Computed values

CoPt2Ni (Pmmm)
functional: PET-OMat-S (machine-learned potential)
lowest Γ-point phonon frequency excluding acoustic modes (imaginary reported as negative): 80.99 cm⁻¹

CoFeSi$_4$ (R$\bar{3}$m, #166)
functional: PBE
lowest Γ-point phonon frequency excluding acoustic modes (imaginary reported as negative): 76.12 cm⁻¹